DFT results

## BaZnGeO4 (P1, #1)
DFT (r2SCAN) results
enthalpy of formation: -2.25 eV/atom